ZrO₂:Ge,Sn (6.25 and 6.25 cat%, respectively) in the monoclinic P21/c phase, stress-free, one quasi-random Zr28Ge2Sn2O64 cell; r2SCAN+rVV10; crystal density 5.886 g/cc; effective IR-active phonon frequency 341 1/cm
NiAl (space group Pm-3m), randomly placed Re atoms on Ni sites, 11.8 per 100 lattice sites, or 24% of the Ni sites; DFT (PBEsol); crystal density 7.76 g/cc; ΔV/V0 vs. the defect-free crystal with equal site count (uncertainty ≥ 0.5 percentage points) 6.1 %
Gd-doped tetragonal (P42/nmc) Hf₀.₇₅Zr₀.₂₅O₂ with Gd on 6.25% of cation sites and compensating vacancies on 1.56% of O sites, stress-free, one quasi-random Hf23Zr7Gd2O63 cell; r2SCAN+rVV10; crystal density 9.436 g/cc; effective IR-active phonon frequency 183 1/cm
polar Pca2₁ phase of Hf₀.₅Zr₀.₅O₂ with 12.5 cat.% La and 6.25 cat.% Mo, stress-free, one quasi-random Hf13Zr13La4Mo2O64 cell; r2SCAN+rVV10; crystal density 7.786 g/cc; effective IR-active phonon frequency 268 1/cm
amorphous Ti72Si18O10, melt-quenched; DFT (PBEsol) (remark: a learned potential made the glass); volumetric mass density 4.62 g/cc
WC (space group P6̄m2, #187), randomly distributed Ti_W substitutional defects, 2.9 per 100 lattice sites, or 6% of the W sites; DFT (PBEsol); crystal density 15.2 g/cc; ΔV/V0 vs. the defect-free crystal with equal site count (uncertainty ≥ 0.5 percentage points) 0.0 %
solid Ta2(C3H9NSi)2(NMe2)6 (C3H9NSi has SMILES C[Si](C)(C)[N-2]), molecular crystal, space group P-1, 6 formula units per primitive cell; rev-vdW-DF2; ρ_calc 1.721 g/cc
vacancy-compensated Tm-doped ZrO₂ (monoclinic, P21/c) with 6.25% Tm on cation sites and 1.56% vacancies on O sites, stress-free, one quasi-random Zr30Tm2O63 cell; r2SCAN+rVV10; crystal density 5.999 g/cc; effective IR-active phonon frequency 345 1/cm
solid Ga(C19H36N3)Cl2 (C19H36N3 has SMILES CC(C)N(C(=NC1CCCCC1)[N-]C1CCCCC1)C(C)C), molecular crystal, space group C2/c, 2 formula units per primitive cell, hypothetical packing copied from the Al analogue; rev-vdW-DF2; ρ_calc 1.332 g/cc; unique-axis lattice constant 10.205 Å
solid Cu(C10H12NO)2 (C10H12NO has SMILES CC(C)N=c1cccccc1[O-]), molecular crystal, space group P41212, 4 formula units per primitive cell; rev-vdW-DF2; ρ_calc 1.407 g/cc; lattice constant a 11.759 Å; lattice constant c 13.247 Å; lowest optical phonon frequency at Γ 22 1/cm
Ni2Si (space group Pnma), randomly placed F atoms on Ni sites, 6.2 per 100 lattice sites, or 9% of the Ni sites; DFT (PBEsol) (remark: many defects may have changed form on relaxing); crystal density 7.01 g/cc; ΔV/V0 vs. the defect-free crystal with equal site count (uncertainty ≥ 0.5 percentage points) 2.5 %
vacancy-compensated Li-doped Pca2₁ Hf₀.₅Zr₀.₅O₂, Li on 6.25% of cation sites and vacancies on 4.69% of O sites, stress-free, one quasi-random Hf15Zr15Li2O61 cell; r2SCAN+rVV10 (remark: the polar phase is strongly distorted); crystal density 7.812 g/cc; effective IR-active phonon frequency 239 1/cm